DFT results

According to SCAN, Ge5Si4C3 (Cm) has an electronic DOS in a window of about ±0.4 eV centered on the Fermi energy of 0.091 states/eV per atom.

At the DFT-LDA level, Fe substituting for Mo (Fe_Mo) in Mo1 Ta1 (#65) (with 25% iron) shows an electronic DOS in a window of about ±0.4 eV centered on the Fermi energy of 0.804 states/eV per atom, a spin polarization around the Fermi energy of 9.80 %, a total magnetization of the cell of 0.582 μ_B and a max. atomic spin moment ms of 0.835 μ_B.

According to DFT (PBEsol), a neutral Si-on-Ni antisite in Ni2MnSi (Fm-3m) (32-atom cell) has an electronic DOS in a window of about ±0.4 eV centered on the Fermi energy of 0.652 states/eV per atom, a spin polarization around the Fermi energy of -24.14 %, a total magnetization of the cell of 27.74 μ_B and a max. atomic spin moment ms of 3.154 μ_B.

At the PBE+D3(BJ) level, a neutral missing Hf atom (v_Hf) in Hf1 Si1 Te1 (#129) (supercell of 24 atoms) shows an electronic DOS in a window of about ±0.4 eV centered on the Fermi energy of 0.383 states/eV per atom.

According to r2SCAN meta-GGA, Nb substituting for Hf (Nb_Hf) (site 2 of 2) in ordered Hf0.8Ti0.2C (#12) (1/12 substitution) has an electronic DOS in a window of about ±0.4 eV centered on the Fermi energy of 0.146 states/eV per atom.

At the DFT (PBEsol) level, a neutral missing Al atom (v_Al) (site 1 of 2) in Al3 B8 Mg1 (#47) (supercell of 48 atoms) shows an electronic DOS in a window of about ±0.4 eV centered on the Fermi energy of 0.111 states/eV per atom.

At the r2SCAN meta-GGA level, Mn substituting for Cu (Mn_Cu) (next to 2 Ag, 6 Cu and 4 Pt) in Ag1 Cu2 Pt1 (#25) (with 12.5% manganese) shows an electronic DOS in a window of about ±0.4 eV centered on the Fermi energy of 0.324 states/eV per atom, a spin polarization around the Fermi energy of 1.59 %, a total magnetization of the cell of 4.617 μ_B and a max. atomic spin moment ms of 4.053 μ_B.

According to WC, As3 Cd2 Na5 (#139) has an electronic DOS in a window of about ±0.4 eV centered on the Fermi energy of 0.127 states/eV per atom.